Computed values

1. wurtzite GaN in P63mc, Cd on Ga's site next to Ge on Ga's site, charge 0: r²SCAN (remark: such values missed their lab check) initial-state N 1s binding-energy shift from the perfect crystal (one atom 1.2 Å from the defect's centre) 0.01 eV, initial-state N 1s binding-energy shift from the perfect crystal (mean over 2 atoms 2.5 Å from the defect's centre) 0.61 eV, initial-state N 1s binding-energy shift from the perfect crystal (one atom 2.7 Å from the defect's centre, the lower in value of 2 sorts there) -0.63 eV, initial-state N 1s binding-energy shift from the perfect crystal (one atom 2.7 Å from the defect's centre, the higher in value of 2 sorts there) -0.56 eV, initial-state N 1s binding-energy shift from the perfect crystal (one atom 3.4 Å from the defect's centre) 0.54 eV, initial-state N 1s binding-energy shift from the perfect crystal (one atom 3.6 Å from the defect's centre) -0.65 eV
2. 2H-AlN, gallium-germanium pair (GaAl–GeAl), q = -1: r²SCAN (remark: such values missed their lab check) initial-state N 1s binding-energy shift from the perfect crystal (one atom 1.2 Å from the defect's centre) -0.09 eV, initial-state N 1s binding-energy shift from the perfect crystal (one atom 2.5 Å from the defect's centre, the lower in value of 2 sorts there) -0.31 eV, initial-state N 1s binding-energy shift from the perfect crystal (mean over 2 atoms 2.5 Å from the defect's centre, the higher in value of 2 sorts there) -0.12 eV, initial-state N 1s binding-energy shift from the perfect crystal (one atom 3.2 Å from the defect's centre) -1.92 eV, initial-state N 1s binding-energy shift from the perfect crystal (one atom 3.4 Å from the defect's centre, the lower in value of 2 sorts there) -0.28 eV, initial-state N 1s binding-energy shift from the perfect crystal (one atom 3.4 Å from the defect's centre, the higher in value of 2 sorts there) -0.12 eV